Computed values

Crystal; Symmetry; Functional; Shear modulus [GPa]; Young's modulus [GPa]; Poisson ratio; Density [g/cm³]; Hydrostatic bulk modulus [GPa]; Universal anisotropy index
LaMg6Ag; #166; r2SCAN; 20.0; 51.6; 0.29; 3.37; 40.4; 1.2
Ca4GeN4; #14; r2SCAN; 53.4; 134; 0.25; 3.47; 90.1; 0.47